Simulation summary

Ba₂Mg₂As₂O (#12); DFT (r2SCAN); O 2p orbital occupancy per atom 5.4; normalized first moment of the occupied O 2p projected density of states about the VBM -3.22 eV
CsZnCrTe₃ (#11); r2SCAN+rVV10; Te 5s orbital occupancy per atom 1.8; normalized first moment of the occupied Te 5s projected density of states about the VBM -11.17 eV; Te 5p orbital occupancy per atom 4.8; normalized first moment of the occupied Te 5p projected density of states about the VBM -2.55 eV